Calculated properties

Ni<sub>3</sub>MnGe<sub>2</sub> (P6<sub>3</sub>/mmc, #194) / DFT (r2SCAN) / width of the photon-energy range with hyperbolic dispersion 0.00 eV / mean ε2 over 800–2500 nm (interband only, no Drude term) 32